First-principles data

1. tetragonal barium peroxide in I4/mmm: DFT-r2SCAN calculated density 5.65 g/cm³, cohesive energy of the solid 4.66 eV per atom; vs measured: density 5.43 g/cm³ (tetragonal)
2. KAgS in P4/nmm: rev-vdW-DF2 calculated density 4.26 g/cm³, E_hull (compound itself excluded from the hull) 39 meV atom⁻¹
3. TaSe2 in C2/m: r²SCAN+rVV10 calculated density 8.50 g/cm³, E_hull (compound itself excluded from the hull) 20 meV atom⁻¹, cohesive energy of the solid 5.50 eV per atom, density of states at the Fermi level 0.40 per eV per atom; vs measured: TaSe2 (2H, P63/mmc): density 8.669 g/cm³
4. chalcopyrite CdSiSb2: DFT-r2SCAN calculated density 5.26 g/cm³, E_hull (compound itself excluded from the hull) 63 meV atom⁻¹, cohesive energy of the solid 2.69 eV per atom
5. orthorhombic Ni3Si2 in Pnma: DFT-PBEsol calculated density 6.73 g/cm³, E_hull (compound itself excluded from the hull) 44 meV atom⁻¹, density of states at the Fermi level 0.54 per eV per atom; vs measured: Ni3Si2 (orthorhombic, Cmc21): density 6.75 g/cm³
6. monoclinic Ge12O3N14 in Cm: r²SCAN+rVV10 calculated density 4.75 g/cm³, E_hull (compound itself excluded from the hull) 41 meV atom⁻¹, cohesive energy of the solid 4.74 eV per atom
7. triclinic MnZn5In11AlSn6Sb24 in P1: r²SCAN+rVV10 calculated density 5.61 g/cm³, E_hull (compound itself excluded from the hull) 15 meV atom⁻¹, cohesive energy of the solid 2.90 eV per atom, density of states at the Fermi level 0.00 per eV per atom
8. Cs2CaGeO4 in I-4: DFT-r2SCAN calculated density 4.48 g/cm³, E_hull (compound itself excluded from the hull) 11 meV atom⁻¹, cohesive energy of the solid 4.55 eV per atom